wurtzite Al0.67Sc0.33N (0001) film sandwiched between short-circuited SrO-terminated SrNbO3(001) electrodes, 8 cation planes thick, ordered alloy with zigzag chains of the rarer cation, cubic perovskite SrNbO3 strained to fit the film, abrupt single-domain model | r2SCAN+rVV10 (remark: this method missed its lab check; an electrode reconstructed; carriers spilled into the film in r2SCAN+rVV10, so barriers and fields reflect a pinned band edge, not the interface; includes any change in the interface's bonding) | change in the interfacial barrier EC − EF on ferroelectric switching (P away from minus toward the electrode): 2.38 eV | Φn(P away from electrode) − Φn(P toward electrode), scaled to a thick film: 3.40 eV | effective screening length λ_eff: 0.142 angstrom
a shorted capacitor of wurtzite AlN (0001) between Ti-ended TiC(111) electrodes, 8 cation planes thick, rock-salt TiC strained to fit the film, abrupt single-domain model | PBEsol with a finer k-mesh on r2SCAN+rVV10 geometries (remark: the same calculation in r2SCAN+rVV10 missed its lab check; includes any change in the interface's bonding) | change in the interfacial barrier EC − EF on ferroelectric switching (P away from minus toward the electrode): -0.73 eV
a shorted capacitor of wurtzite GaN (0001) between Ti-ended TiB2(0001) electrodes, 8 cation planes thick, AlB2-type TiB2 strained to fit the film, abrupt single-domain model | r2SCAN+rVV10 (remark: this method missed its lab check; the electrode is strained by up to 5.2%; carriers spilled into the film in r2SCAN+rVV10, so barriers and fields reflect a pinned band edge, not the interface; includes any change in the interface's bonding) | change in the interfacial barrier EC − EF on ferroelectric switching (P away from minus toward the electrode): -1.08 eV | Φn(P away from electrode) − Φn(P toward electrode), scaled to a thick film: -1.03 eV | effective screening length λ_eff: -0.034 angstrom
short-circuited W(110)/Hf0.5Zr0.5O2(001)/W(110) capacitor with a polar Pca2_1 film, 8 cation planes thick, ordered alloy, bcc W strained to fit the film, abrupt single-domain model, polarization counted from cubic fluorite, with 1/6 O removed for each outermost cation at its top interface, at the bottom electrode | RPBE on r2SCAN+rVV10 geometries (remark: the same calculation in r2SCAN+rVV10 missed its lab check; includes any change in the interface's bonding) | change in the interfacial barrier EC − EF on ferroelectric switching (P away from minus toward the electrode): -0.27 eV
MFM capacitor at 0 V (ferroelectric: tetragonal P4mm KNbO3 (001), both electrodes: Al (001)), 17 cation planes thick, ending in KO, fcc Al strained to fit the film, abrupt single-domain model | PBEsol on r2SCAN+rVV10 geometries (remark: the same calculation in r2SCAN+rVV10 missed its lab check; an electrode reconstructed; sensitive to the k-mesh; carriers spilled into the film in r2SCAN+rVV10, so barriers and fields reflect a pinned band edge, not the interface; includes any change in the interface's bonding) | change in the interfacial barrier EC − EF on ferroelectric switching (P away from minus toward the electrode): 0.23 eV
short-circuited Ru(0001)/Hf0.5Zr0.5O2(111)/Ru(0001) capacitor with a polar Pca2_1 film, 6 cation planes thick, ordered alloy, hcp Ru strained to fit the film, abrupt single-domain model, polarization counted from cubic fluorite, with Ta in place of all the outermost cations and 1/2 O added for each outermost cation at its top interface, at the bottom electrode | PBEsol with a finer k-mesh on r2SCAN+rVV10 geometries (remark: the same calculation in r2SCAN+rVV10 missed its lab check; includes any change in the interface's bonding) | change in the interfacial barrier EC − EF on ferroelectric switching (P away from minus toward the electrode): -0.31 eV
zero-bias junction of FE Hf0.5Zr0.5O2(001) (Pca2_1) with C-terminated TaC(111) on both sides, 8 cation planes thick, ordered alloy, rock-salt TaC strained to fit the film, single domain, polarization counted from cubic fluorite | LDA on r2SCAN+rVV10 geometries (remark: the same calculation in r2SCAN+rVV10 missed its lab check; an electrode reconstructed; an interface reacted; includes any change in the interface's bonding) | change in the interfacial barrier EC − EF on ferroelectric switching (P away from minus toward the electrode): -0.18 eV
a shorted capacitor of polar (Pca21) Hf0.5Zr0.5O2 (001) between Ti-ended TiN(111) electrodes, 8 cation planes thick, ordered alloy, rock-salt TiN strained to fit the film, abrupt single-domain model, polarization counted from cubic fluorite, with 1/2 O removed for each outermost cation at its top interface, at the top electrode | r2SCAN+rVV10 (remark: this method missed its lab check; includes any change in the interface's bonding) | change in the interfacial barrier EC − EF on ferroelectric switching (P away from minus toward the electrode): 0.41 eV | Φn(P away from electrode) − Φn(P toward electrode), scaled to a thick film: 0.46 eV | effective screening length λ_eff: 0.037 angstrom
metal-ferroelectric-metal stack of (001)-oriented Pca2_1 Hf0.5Zr0.5O2 and Si-terminated MoSi2(001) at zero bias, 8 cation planes thick, ordered alloy, tetragonal MoSi2 strained to fit the film, abrupt single-domain model, polarization counted from cubic fluorite | RPBE on r2SCAN+rVV10 geometries (remark: the same calculation in r2SCAN+rVV10 missed its lab check; includes any change in the interface's bonding) | change in the interfacial barrier EC − EF on ferroelectric switching (P away from minus toward the electrode): -0.66 eV
short-circuited Mo/o-Hf0.5Zr0.5O2/Mo heterostructure (polar Pca2_1 phase, all layers (111)-oriented), 6 cation planes thick, ordered alloy, bcc Mo strained to fit the film, abrupt single-domain model, polarization counted from cubic fluorite | r2SCAN+rVV10 (remark: this method missed its lab check; the electrode is strained by up to 7.2%; includes any change in the interface's bonding) | change in the interfacial barrier EC − EF on ferroelectric switching (P away from minus toward the electrode): -0.31 eV | Φn(P away from electrode) − Φn(P toward electrode), scaled to a thick film: -0.27 eV | effective screening length λ_eff: -0.037 angstrom
(0001)-oriented wurtzite-type Al0.67Sc0.33N between Ti-terminated TiB2(0001) electrodes at zero bias, 8 cation planes thick, ordered alloy with zigzag chains of the rarer cation, AlB2-type TiB2 strained to fit the film, abrupt single-domain model | TASK on r2SCAN+rVV10 geometries (remark: the same calculation in r2SCAN+rVV10 missed its lab check; the electrode is strained by up to 6.8%; sensitive to spin; includes any change in the interface's bonding) | change in the interfacial barrier EC − EF on ferroelectric switching (P away from minus toward the electrode): -1.36 eV
shorted BaTiO3 FeCAP (P4mm phase, (001) orientation) with RuO2-terminated SrRuO3(001) on both sides, 17 cation planes thick, ending in BaO, at -3% biaxial strain, cubic perovskite SrRuO3 strained to fit the film, abrupt single-domain model | RPBE on r2SCAN+rVV10 geometries (remark: the same calculation in r2SCAN+rVV10 missed its lab check; sensitive to the k-mesh; sensitive to spin; carriers spilled into the film in r2SCAN+rVV10, so barriers and fields reflect a pinned band edge, not the interface; includes any change in the interface's bonding) | change in the interfacial barrier EC − EF on ferroelectric switching (P away from minus toward the electrode): 1.30 eV
a shorted capacitor of tetragonal (P4mm) BaTiO3 (001) between Rh(001) electrodes, 17 cation planes thick, ending in TiO2, fcc Rh strained to fit the film, abrupt single-domain model | LDA on r2SCAN+rVV10 geometries (remark: the same calculation in r2SCAN+rVV10 missed its lab check; carriers spilled into the film in r2SCAN+rVV10, so barriers and fields reflect a pinned band edge, not the interface; includes any change in the interface's bonding) | change in the interfacial barrier EC − EF on ferroelectric switching (P away from minus toward the electrode): 0.52 eV
parallel-plate capacitor of wurtzite-type Al0.67Sc0.33N(0001) with both Pt(111) plates grounded, 8 cation planes thick, ordered alloy with zigzag chains of the rarer cation, fcc Pt strained to fit the film, abrupt single-domain model, with 1/3 N removed for each outermost cation at its top interface, at the bottom electrode | spin-polarized r2SCAN+rVV10 on geometries relaxed without spin (remark: the same calculation in r2SCAN+rVV10 missed its lab check; includes any change in the interface's bonding) | change in the interfacial barrier EC − EF on ferroelectric switching (P away from minus toward the electrode): -0.58 eV
zero-bias junction of FE HfO2(001) (Pca2_1) with Nb-terminated NbN(111) on both sides, 8 cation planes thick, rock-salt NbN strained to fit the film, abrupt single-domain model, polarization counted from cubic fluorite | r2SCAN+rVV10 (remark: this method missed its lab check; includes any change in the interface's bonding) | change in the interfacial barrier EC − EF on ferroelectric switching (P away from minus toward the electrode): -0.64 eV | Φn(P away from electrode) − Φn(P toward electrode), scaled to a thick film: -0.56 eV | effective screening length λ_eff: -0.045 angstrom
(0001)-oriented wurtzite-type GaN between N-terminated WN(0001) electrodes at zero bias, 8 cation planes thick, NiAs-type WN strained to fit the film, abrupt single-domain model | RPBE on r2SCAN+rVV10 geometries (remark: the same calculation in r2SCAN+rVV10 missed its lab check; an electrode reconstructed; includes any change in the interface's bonding) | change in the interfacial barrier EC − EF on ferroelectric switching (P away from minus toward the electrode): -0.05 eV